crystal; space group; case; method; remark; workfunction [eV]
monoclinic TaHfS3Se; Pm; 2D sheet, thickness of 3 layers; DFT (r2SCAN); doubtful; 5.21